| Compound | Space group | observed | Functional | Remark | Result |
|---|---|---|---|---|---|
| Cu$_2$Ir$_5$ | Immm | - | r2SCAN | - | calculated density 19.06 g/cm^3; mean nearest-neighbour (NN) spacing 2.639 Å; unit-cell parameter a 2.712 Å; unit cell dimension b 3.765 Å; unit-cell parameter c 18.58 Å; average distance d$_{avg}$ from Ir to the 12 nearest atoms 2.677 Å |
| WCoCaBaO$_6$ | F$\bar{4}$3m | - | r2SCAN | - | calculated density 6.828 g/cm^3; mean nearest-neighbour (NN) spacing 2.116 Å; unit-cell parameter a 7.948 Å; average distance d$_{avg}$ from Ba to the 12 nearest atoms 2.811 Å; average distance d$_{avg}$ from Ca to the 12 nearest atoms 2.811 Å |
| Ga$_4$Ag$_3$PdBa$_2$ | P$\bar{4}$m2 | - | r2SCAN | - | calculated density 7.093 g/cm^3; mean nearest-neighbour (NN) spacing 2.818 Å; average distance d$_{avg}$ from Ba to the 18 nearest atoms 3.614 Å |
| NiMn$_3$Se$_6$ | R$\bar{3}$ | - | PBEsol | - | calculated density 6.564 g/cm^3; mean nearest-neighbour (NN) spacing 2.451 Å; unit-cell parameter a 6.071 Å; unit-cell parameter c 16.58 Å; average distance d$_{avg}$ from Ni to the 6 nearest atoms 2.452 Å; average distance d$_{avg}$ from Mn to the 6 nearest atoms 2.464 Å |
| Ta$_6$CN$_5$ | Amm2 | - | r2SCAN | - | calculated density 14.01 g/cm^3; mean nearest-neighbour (NN) spacing 2.084 Å; unit-cell parameter a 5.829 Å; unit cell dimension b 9.107 Å; unit-cell parameter c 5.213 Å; average distance d$_{avg}$ from N to the 5 nearest atoms 2.150 Å |
| HfZrN2O | I4mm | - | HSE06 | - | calculated density 6.005 g/cm^3; mean nearest-neighbour (NN) spacing 2.019 Å; average distance d$_{avg}$ from Zr to the 5 nearest atoms 2.111 Å; average distance d$_{avg}$ from Hf to the 5 nearest atoms 2.094 Å |
| Ba8Sn3GeP8 | P1 | - | r2SCAN | - | calculated density 4.671 g/cm^3; mean nearest-neighbour (NN) spacing 2.743 Å; unit-cell parameter a 7.675 Å; unit cell dimension b 8.765 Å; unit-cell parameter c 9.718 Å; average distance d$_{avg}$ from Ge to the 3 nearest atoms 2.427 Å |
| Co$_2$Nb$_2$SiGe | P$\bar{4}$m2 | - | HSE06 | - | calculated density 7.657 g/cm^3; mean nearest-neighbour (NN) spacing 2.419 Å; average distance d$_{avg}$ from Ge to the 4 nearest atoms 2.439 Å; average distance d$_{avg}$ from Si to the 4 nearest atoms 2.409 Å |
| CuPdNi$_3$ | Cmcm | - | PBEsol | - | calculated density 10.03 g/cm^3; mean nearest-neighbour (NN) spacing 2.488 Å; unit-cell parameter a 3.566 Å; unit cell dimension b 17.80 Å; unit-cell parameter c 3.611 Å; average distance d$_{avg}$ from Pd to the 12 nearest atoms 2.566 Å |
| Y$_3$LaBa$_3$O$_9$ | R3 | - | HSE06 | - | calculated density 5.660 g/cm^3; mean nearest-neighbour (NN) spacing 2.313 Å; unit-cell parameter a 6.111 Å; unit-cell parameter c 26.17 Å; average distance d$_{avg}$ from Y to the 6 nearest atoms 2.293 Å; average distance d$_{avg}$ from La to the 6 nearest atoms 2.419 Å |
| Bi$_3$Ag$_{16}$Ca$_4$Sb | P$\bar{4}$3m | - | r2SCAN | - | calculated density 8.540 g/cm^3; mean nearest-neighbour (NN) spacing 2.979 Å; unit-cell parameter a 8.002 Å; average distance d$_{avg}$ from Bi to the 16 nearest atoms 3.358 Å; average distance d$_{avg}$ from Sb to the 16 nearest atoms 3.348 Å |
| YMn3Al3GaO12 | R-3 | - | HSE06 | not the ground state | calculated density 5.296 g/cm^3; mean nearest-neighbour (NN) spacing 1.928 Å; unit-cell parameter a 10.20 Å; unit-cell parameter c 6.230 Å; average distance d$_{avg}$ from Al to the 6 nearest atoms 1.901 Å; average distance d$_{avg}$ from Ga to the 6 nearest atoms 1.955 Å |
| Mg8Si3GeO16 | Pm | - | r2SCAN | - | calculated density 3.458 g/cm^3; mean nearest-neighbour (NN) spacing 1.775 Å; unit-cell parameter a 4.788 Å; unit cell dimension b 5.974 Å; unit-cell parameter c 10.19 Å; lattice parameter β (conventional cell) 90.05 deg |
| Li3TiCo8Si4 | Pm-3m | - | PBEsol | - | calculated density 6.625 g/cm^3; mean nearest-neighbour (NN) spacing 2.357 Å; unit-cell parameter a 5.469 Å; average distance d$_{avg}$ from Ti to the 8 nearest atoms 2.390 Å; average distance d$_{avg}$ from Li to the 8 nearest atoms 2.361 Å |
| Al$_4$InAsSbP$_3$ | Cm | - | HSE06 | - | calculated density 3.623 g/cm^3; mean nearest-neighbour (NN) spacing 2.427 Å; unit-cell parameter a 21.05 Å; unit cell dimension b 4.042 Å; unit-cell parameter c 5.732 Å; lattice parameter β (conventional cell) 105.6 deg |
| Ga$_4$Au$_3$ZnMg$_2$Sr$_2$ | Cm | - | r2SCAN | - | calculated density 7.566 g/cm^3; mean nearest-neighbour (NN) spacing 2.751 Å; unit-cell parameter a 16.77 Å; unit cell dimension b 4.435 Å; unit-cell parameter c 7.692 Å; lattice parameter β (conventional cell) 117.2 deg |
| Sr$_4$As$_2$ClBr | P2/m | - | HSE06 | - | calculated density 3.926 g/cm^3; mean nearest-neighbour (NN) spacing 3.124 Å; unit-cell parameter a 7.763 Å; unit cell dimension b 4.536 Å; unit-cell parameter c 7.857 Å; lattice parameter β (conventional cell) 109.7 deg |
| Cd$_3$MgBa$_4$ | Im$\bar{3}$m | - | PBEsol | - | calculated density 5.197 g/cm^3; mean nearest-neighbour (NN) spacing 3.615 Å; unit-cell parameter a 8.349 Å; average distance d$_{avg}$ from Mg to the 8 nearest atoms 3.615 Å; average distance d$_{avg}$ from Cd to the 8 nearest atoms 3.615 Å |
| NbTaGa$_2$Sr$_2$O$_{10}$ | P$\bar{1}$ | - | HSE06 | - | calculated density 5.670 g/cm^3; mean nearest-neighbour (NN) spacing 1.950 Å; unit-cell parameter a 5.779 Å; unit cell dimension b 5.783 Å; unit-cell parameter c 7.499 Å; average distance d$_{avg}$ from Ta to the 6 nearest atoms 1.980 Å |
| alpha-rubidium azide | - | density 2.79 g/cm³ (tetragonal, 298 K), a = 6.308, c = 7.537 Å (tetragonal F5_2) | HSE06 | - | calculated density 2.739 g/cm^3; mean nearest-neighbour (NN) spacing 1.666 Å; unit-cell parameter a 6.374 Å; unit-cell parameter c 7.609 Å; average distance d$_{avg}$ from Rb to the 8 nearest atoms 3.140 Å |
| WMoO$_6$ | P4mm | - | r2SCAN | - | calculated density 5.544 g/cm^3; mean nearest-neighbour (NN) spacing 1.811 Å; unit-cell parameter a 5.296 Å; unit-cell parameter c 4.013 Å; average distance d$_{avg}$ from W to the 5 nearest atoms 1.871 Å; average distance d$_{avg}$ from Mo to the 5 nearest atoms 1.856 Å |
| Sr$_4$Li$_4$AsP$_3$ | Pm | - | PBEsol | - | calculated density 3.530 g/cm^3; mean nearest-neighbour (NN) spacing 2.763 Å; unit-cell parameter a 7.421 Å; unit cell dimension b 4.397 Å; unit-cell parameter c 7.874 Å; lattice parameter β (conventional cell) 90.16 deg |
| MnZnCr3AlSe8 | R3m | - | HSE06 | - | calculated density 5.179 g/cm^3; mean nearest-neighbour (NN) spacing 2.510 Å; unit-cell parameter a 7.524 Å; unit-cell parameter c 18.35 Å; average distance d$_{avg}$ from Mn to the 4 nearest atoms 2.514 Å; average distance d$_{avg}$ from Zn to the 4 nearest atoms 2.486 Å |
| Pt$_2$NiZr$_5$ | P$\bar{4}$m2 | - | r2SCAN | - | calculated density 10.03 g/cm^3; mean nearest-neighbour (NN) spacing 2.718 Å; unit-cell parameter a 5.333 Å; unit-cell parameter c 5.270 Å; average distance d$_{avg}$ from Pt to the 2 nearest atoms 2.912 Å; average distance d$_{avg}$ from Ni to the 2 nearest atoms 2.635 Å |